First-principles data

Mo5Pt (Cmmm), in the unit cell of V5Pt by DFT (r2SCAN) -> mean nearest-neighbour (NN) spacing 2.533 Å, mean distance between the Mo site and its first-shell neighbors 2.744 Å